Simulation summary

gaseous TaH2Cl2, name: dichlorodihydridotantalum by binary-encounter-Bethe (BEB) theory on G0W0 levels//ωB97X-D3(BJ) (remark: not checked against measurements) → electron-impact TICS at 50 eV 12.3 Å², electron-impact TICS at 70 eV 12.6 Å², electron-impact TICS at 100 eV 12.0 Å², electron-impact TICS at 200 eV 9.24 Å², electron-impact TICS at 500 eV 5.29 Å², electron-impact TICS at 1000 eV 3.18 Å²
gaseous GaCpMe, name: (cyclopentadienyl)(methyl)gallium by binary-encounter-Bethe (BEB) theory on G0W0 levels//ωB97X-D3(BJ) (remark: not checked against measurements) → electron-impact TICS at 50 eV 18.6 Å², electron-impact TICS at 70 eV 19.3 Å², electron-impact TICS at 100 eV 18.6 Å², electron-impact TICS at 200 eV 14.7 Å², electron-impact TICS at 500 eV 8.76 Å², electron-impact TICS at 1000 eV 5.39 Å²
gaseous Mo(OMe)3, name: trimethoxomolybdenum by binary-encounter-Bethe (BEB) theory on G0W0 levels//ωB97X-D3(BJ) (remark: not checked against measurements) → electron-impact TICS at 50 eV 19.2 Å², electron-impact TICS at 70 eV 20.6 Å², electron-impact TICS at 100 eV 20.4 Å², electron-impact TICS at 200 eV 16.6 Å², electron-impact TICS at 500 eV 10.0 Å², electron-impact TICS at 1000 eV 6.12 Å²
gaseous V(OiPr), name: isopropoxovanadium by binary-encounter-Bethe (BEB) theory on G0W0 levels//ωB97X-D3(BJ) (remark: not checked against measurements) → electron-impact TICS at 50 eV 15.0 Å², electron-impact TICS at 70 eV 15.8 Å², electron-impact TICS at 100 eV 15.5 Å², electron-impact TICS at 200 eV 12.5 Å², electron-impact TICS at 500 eV 7.50 Å², electron-impact TICS at 1000 eV 4.59 Å²
gaseous Rh(EtCp), name: (ethylcyclopentadienyl)rhodium by binary-encounter-Bethe (BEB) theory on G0W0 levels//ωB97X-D3(BJ) (remark: not checked against measurements) → electron-impact TICS at 50 eV 26.0 Å², electron-impact TICS at 70 eV 27.0 Å², electron-impact TICS at 100 eV 26.0 Å², electron-impact TICS at 200 eV 20.5 Å², electron-impact TICS at 500 eV 12.0 Å², electron-impact TICS at 1000 eV 7.28 Å²
gaseous ScMe, name: methylscandium by binary-encounter-Bethe (BEB) theory on G0W0 levels//ωB97X-D3(BJ) (remark: not checked against measurements; spin-contaminated) → electron-impact TICS at 50 eV 9.08 Å², electron-impact TICS at 70 eV 9.03 Å², electron-impact TICS at 100 eV 8.43 Å², electron-impact TICS at 200 eV 6.37 Å², electron-impact TICS at 500 eV 3.62 Å², electron-impact TICS at 1000 eV 2.17 Å²
gaseous SiH2Ph, name: dihydrido(phenyl)silicon by binary-encounter-Bethe (BEB) theory on G0W0 levels//ωB97X-D3(BJ) (remark: not checked against measurements) → electron-impact TICS at 50 eV 17.8 Å², electron-impact TICS at 70 eV 18.4 Å², electron-impact TICS at 100 eV 17.6 Å², electron-impact TICS at 200 eV 13.5 Å², electron-impact TICS at 500 eV 7.76 Å², electron-impact TICS at 1000 eV 4.66 Å²
gaseous MoCp(CO), name: carbonyl(cyclopentadienyl)molybdenum by binary-encounter-Bethe (BEB) theory on G0W0 levels//ωB97X-D3(BJ) (remark: not checked against measurements; a ground state's spin is unsure) → electron-impact TICS at 50 eV 22.3 Å², electron-impact TICS at 70 eV 23.1 Å², electron-impact TICS at 100 eV 22.3 Å², electron-impact TICS at 200 eV 17.6 Å², electron-impact TICS at 500 eV 10.3 Å², electron-impact TICS at 1000 eV 6.24 Å²
gaseous InEt, name: ethylindium by binary-encounter-Bethe (BEB) theory on G0W0 levels//ωB97X-D3(BJ) (remark: not checked against measurements) → electron-impact TICS at 50 eV 11.1 Å², electron-impact TICS at 70 eV 11.4 Å², electron-impact TICS at 100 eV 11.0 Å², electron-impact TICS at 200 eV 8.69 Å², electron-impact TICS at 500 eV 5.18 Å², electron-impact TICS at 1000 eV 3.18 Å²
gaseous Al(NEtMe2), name: (ethyldimethylamine)aluminium by binary-encounter-Bethe (BEB) theory on G0W0 levels//ωB97X-D3(BJ) (remark: not checked against measurements) → electron-impact TICS at 50 eV 19.1 Å², electron-impact TICS at 70 eV 19.2 Å², electron-impact TICS at 100 eV 18.0 Å², electron-impact TICS at 200 eV 13.7 Å², electron-impact TICS at 500 eV 7.76 Å², electron-impact TICS at 1000 eV 4.64 Å²
gaseous IrCp2, name: bis(cyclopentadienyl)iridium by binary-encounter-Bethe (BEB) theory on G0W0 levels//ωB97X-D3(BJ) (remark: not checked against measurements) → electron-impact TICS at 50 eV 33.3 Å², electron-impact TICS at 70 eV 34.4 Å², electron-impact TICS at 100 eV 32.9 Å², electron-impact TICS at 200 eV 25.7 Å², electron-impact TICS at 500 eV 14.9 Å², electron-impact TICS at 1000 eV 8.99 Å²
gaseous CoCp(NMe3), name: (cyclopentadienyl)(trimethylamine)cobalt by binary-encounter-Bethe (BEB) theory on Hartree-Fock orbitals with an ωB97M-V threshold (remark: not checked against measurements) → electron-impact TICS at 50 eV 23.2 Å², electron-impact TICS at 70 eV 25.0 Å², electron-impact TICS at 100 eV 24.9 Å², electron-impact TICS at 200 eV 20.6 Å², electron-impact TICS at 500 eV 12.6 Å², electron-impact TICS at 1000 eV 7.80 Å²
gaseous Y(allyl)3, name: tris(allyl)yttrium by binary-encounter-Bethe (BEB) theory on Hartree-Fock orbitals with an ωB97M-V threshold (remark: not checked against measurements) → electron-impact TICS at 50 eV 25.7 Å², electron-impact TICS at 70 eV 26.9 Å², electron-impact TICS at 100 eV 25.9 Å², electron-impact TICS at 200 eV 20.3 Å², electron-impact TICS at 500 eV 11.8 Å², electron-impact TICS at 1000 eV 7.11 Å²
gaseous AlEt, name: ethylaluminium by binary-encounter-Bethe (BEB) theory on G0W0 levels//ωB97X-D3(BJ) (remark: not checked against measurements) → electron-impact TICS at 50 eV 10.2 Å², electron-impact TICS at 70 eV 10.2 Å², electron-impact TICS at 100 eV 9.49 Å², electron-impact TICS at 200 eV 7.07 Å², electron-impact TICS at 500 eV 3.96 Å², electron-impact TICS at 1000 eV 2.35 Å²
gaseous HfCl2(OMe), name: dichloro(methoxo)hafnium by binary-encounter-Bethe (BEB) theory on G0W0 levels//ωB97X-D3(BJ) (remark: not checked against measurements) → electron-impact TICS at 50 eV 15.4 Å², electron-impact TICS at 70 eV 16.2 Å², electron-impact TICS at 100 eV 15.6 Å², electron-impact TICS at 200 eV 12.3 Å², electron-impact TICS at 500 eV 7.16 Å², electron-impact TICS at 1000 eV 4.32 Å²
gaseous Y(NEtMe)2(OH), name: bis(ethylmethylamido)(hydroxo)yttrium by binary-encounter-Bethe (BEB) theory on G0W0 levels//ωB97X-D3(BJ) (remark: not checked against measurements) → electron-impact TICS at 50 eV 29.5 Å², electron-impact TICS at 70 eV 31.1 Å², electron-impact TICS at 100 eV 30.2 Å², electron-impact TICS at 200 eV 23.9 Å², electron-impact TICS at 500 eV 14.0 Å², electron-impact TICS at 1000 eV 8.48 Å²
gaseous MnCp(C2Me2)(CO), name: (2-butyne)(carbonyl)(cyclopentadienyl)manganese by binary-encounter-Bethe (BEB) theory on G0W0 levels//ωB97X-D3(BJ) (remark: not checked against measurements; a ground state's spin is unsure) → electron-impact TICS at 50 eV 28.3 Å², electron-impact TICS at 70 eV 30.2 Å², electron-impact TICS at 100 eV 29.7 Å², electron-impact TICS at 200 eV 24.2 Å², electron-impact TICS at 500 eV 14.6 Å², electron-impact TICS at 1000 eV 8.93 Å²
gaseous Si(OH)(OtBu)2, name: bis(tert-butoxo)(hydroxo)silicon by binary-encounter-Bethe (BEB) theory on G0W0 levels//ωB97X-D3(BJ) (remark: not checked against measurements) → electron-impact TICS at 50 eV 29.5 Å², electron-impact TICS at 70 eV 31.6 Å², electron-impact TICS at 100 eV 31.0 Å², electron-impact TICS at 200 eV 24.9 Å², electron-impact TICS at 500 eV 14.7 Å², electron-impact TICS at 1000 eV 8.94 Å²
gaseous SnI, name: tin monoiodide by binary-encounter-Bethe (BEB) theory on G0W0 levels//ωB97X-D3(BJ) (remark: not checked against measurements) → electron-impact TICS at 50 eV 11.2 Å², electron-impact TICS at 70 eV 10.6 Å², electron-impact TICS at 100 eV 9.35 Å², electron-impact TICS at 200 eV 6.50 Å², electron-impact TICS at 500 eV 3.45 Å², electron-impact TICS at 1000 eV 2.01 Å²
gaseous MnCp(CO)(SMe2), name: carbonyl(cyclopentadienyl)(dimethyl sulfide)manganese by binary-encounter-Bethe (BEB) theory on Hartree-Fock orbitals with an ωB97M-V threshold (remark: not checked against measurements) → electron-impact TICS at 50 eV 23.3 Å², electron-impact TICS at 70 eV 25.1 Å², electron-impact TICS at 100 eV 24.8 Å², electron-impact TICS at 200 eV 20.3 Å², electron-impact TICS at 500 eV 12.2 Å², electron-impact TICS at 1000 eV 7.48 Å²
gaseous ZrCp(NMe2)2, name: (cyclopentadienyl)bis(dimethylamido)zirconium by binary-encounter-Bethe (BEB) theory on G0W0 levels//ωB97X-D3(BJ) (remark: not checked against measurements) → electron-impact TICS at 50 eV 34.8 Å², electron-impact TICS at 70 eV 36.3 Å², electron-impact TICS at 100 eV 34.9 Å², electron-impact TICS at 200 eV 27.3 Å², electron-impact TICS at 500 eV 15.8 Å², electron-impact TICS at 1000 eV 9.54 Å²
gaseous Nb(NH2)2, name: diamidoniobium by binary-encounter-Bethe (BEB) theory on G0W0 levels//ωB97X-D3(BJ) (remark: not checked against measurements) → electron-impact TICS at 50 eV 12.6 Å², electron-impact TICS at 70 eV 12.9 Å², electron-impact TICS at 100 eV 12.3 Å², electron-impact TICS at 200 eV 9.57 Å², electron-impact TICS at 500 eV 5.56 Å², electron-impact TICS at 1000 eV 3.36 Å²
gaseous MnCp(CO)2(N2), name: dicarbonyl(cyclopentadienyl)(dinitrogen)manganese by binary-encounter-Bethe (BEB) theory on G0W0 levels//ωB97X-D3(BJ) (remark: not checked against measurements) → electron-impact TICS at 50 eV 22.5 Å², electron-impact TICS at 70 eV 24.5 Å², electron-impact TICS at 100 eV 24.7 Å², electron-impact TICS at 200 eV 20.7 Å², electron-impact TICS at 500 eV 12.8 Å², electron-impact TICS at 1000 eV 7.92 Å²
gaseous TiCl(OMe)2, name: chlorodimethoxotitanium by binary-encounter-Bethe (BEB) theory on G0W0 levels//ωB97X-D3(BJ) (remark: not checked against measurements) → electron-impact TICS at 50 eV 15.7 Å², electron-impact TICS at 70 eV 16.8 Å², electron-impact TICS at 100 eV 16.6 Å², electron-impact TICS at 200 eV 13.5 Å², electron-impact TICS at 500 eV 8.12 Å², electron-impact TICS at 1000 eV 4.96 Å²
gaseous AlMe(SMe), name: (methanethiolato)(methyl)aluminium by binary-encounter-Bethe (BEB) theory on G0W0 levels//ωB97X-D3(BJ) (remark: not checked against measurements) → electron-impact TICS at 50 eV 14.2 Å², electron-impact TICS at 70 eV 14.3 Å², electron-impact TICS at 100 eV 13.3 Å², electron-impact TICS at 200 eV 9.92 Å², electron-impact TICS at 500 eV 5.55 Å², electron-impact TICS at 1000 eV 3.30 Å²
gaseous Ru(Me-amd), name: (N,N'-dimethylacetamidinato)ruthenium by binary-encounter-Bethe (BEB) theory on G0W0 levels//ωB97X-D3(BJ) (remark: not checked against measurements; a ground state's spin is unsure) → electron-impact TICS at 50 eV 24.4 Å², electron-impact TICS at 70 eV 25.3 Å², electron-impact TICS at 100 eV 24.5 Å², electron-impact TICS at 200 eV 19.3 Å², electron-impact TICS at 500 eV 11.3 Å², electron-impact TICS at 1000 eV 6.87 Å²
gaseous WH, name: tungsten monohydride by binary-encounter-Bethe (BEB) theory on G0W0 levels//ωB97X-D3(BJ) (remark: not checked against measurements) → electron-impact TICS at 50 eV 8.10 Å², electron-impact TICS at 70 eV 7.97 Å², electron-impact TICS at 100 eV 7.37 Å², electron-impact TICS at 200 eV 5.53 Å², electron-impact TICS at 500 eV 3.13 Å², electron-impact TICS at 1000 eV 1.87 Å²
gaseous BMe(NEtMe), name: (ethylmethylamido)(methyl)boron by binary-encounter-Bethe (BEB) theory on G0W0 levels//ωB97X-D3(BJ) (remark: not checked against measurements) → electron-impact TICS at 50 eV 15.9 Å², electron-impact TICS at 70 eV 16.7 Å², electron-impact TICS at 100 eV 16.1 Å², electron-impact TICS at 200 eV 12.6 Å², electron-impact TICS at 500 eV 7.34 Å², electron-impact TICS at 1000 eV 4.43 Å²